[ωB97M-V/SMD//B3LYP-D4] second intermediate in the aqueous cleavage of the Si-Si bond of Si(SiH3)(OH)2-SiH3 (a cluster model of silicon) by HF, 6 further explicit waters, etchant at 1 mol/L, associative path; at this point: with the bond broken and a new group on the center: intrinsic atomic orbital partial charge on the central silicon atom = 1.58 e, IAO atomic charge on the departing Si atom = -0.22 e, WBI of the newly formed Si–F bond = 0.61
[ωB97M-V/SMD//B3LYP-D4] third transition state in the aqueous cleavage of the Si-Si bond of Si(OH)3-Si(SiH3)2GeH3 (a cluster model of SiGe) by F⁻, 3 further explicit waters, etchant at 1 mol/L, associative path; at this point: H transfer: intrinsic atomic orbital partial charge on the central silicon atom = 1.95 e, IAO atomic charge on the departing Si atom = -0.28 e
[ωB97M-V/SMD//B3LYP-D4] third intermediate in the aqueous cleavage of the Si-Si bond of Si(SiH3)F2-SiH3 (a cluster model of silicon) by HF2⁻, 6 further explicit waters, etchant at 1 mol/L, associative path; at this point: with the bond broken and a new group on the center: intrinsic atomic orbital partial charge on the central silicon atom = 1.67 e, IAO atomic charge on the departing Si atom = -0.28 e
[ωB97M-V/SMD//B3LYP-D4] second intermediate in the aqueous cleavage of the Si-Si bond of Si(OH)3-Si(SiH3)2GeH3 (a cluster model of SiGe) by HF, 3 further explicit waters, etchant at 1 mol/L, associative path; at this point: with the bond broken and a new group on the center: intrinsic atomic orbital partial charge on the central silicon atom = 2.00 e, IAO atomic charge on the departing Si atom = -0.50 e, WBI of the newly formed Si–F bond = 0.62
[ωB97M-V/SMD//B3LYP-D4] second transition state in the aqueous oxidation of the Si-Si bond of Si(SiH3)3-SiH3 (a cluster model of silicon) by H2O2 with HF, 3 further explicit waters, etchant at 1 mol/L, its parts already together, multistep oxidation; at this point: Si-Si breaks: intrinsic atomic orbital partial charge on the central silicon atom = -0.52 e, IAO atomic charge on the departing Si atom = 1.08 e